Sc in place of Al paired with O in place of N at the 180° domain wall on (21-30) in wurtzite AlN, an IDB* with a kink every 2½ cells, whose step moves those kinks, charge +1, defect at (0.333, 0.667, 0) and (-0.333, 0.333, 0) of the non-polar parent's cell, one defect per 82 Å² of wall by r2SCAN+rVV10 (remark: not checked against measurements; uncorrected for its images' field, which can attract the wall) => overall energy barrier for the domain wall to pass the defect, easier direction 1.269 eV, Ea for domain-wall motion past the defect (overall, hard direction) 1.271 eV
SiI2CH2CHCH2* → CH2CHCH2* + SiI2* step on the Ni-terminated (100) facet of δ-Ni2Si, indexed with b < a < c by harmonic transition-state theory on rev-vdW-DF2 (remark: this method missed its lab check on barriers) => decadic logarithm of the forward rate coefficient in s⁻¹ at 200 °C 3.5, decadic logarithm of the forward rate coefficient in s⁻¹ at 300 °C 5.1, decadic logarithm of the forward rate coefficient in s⁻¹ at 400 °C 6.3